Calculated properties

We ran optB88-vdW on rev-vdW-DF2 geometries on an ordered monolayer of the phosphonic acid C12H27O3P (R-PO(OH)2 → RPO3* + H2, R = dodecyl) on pristine Cu(100) (5.26 molecules/nm², 2 per cell) (remark: not checked against measurements) and found that its reaction energy per molecule relative to the uncoated surface and gas-phase molecules (negative = favorable) is -1.83 eV.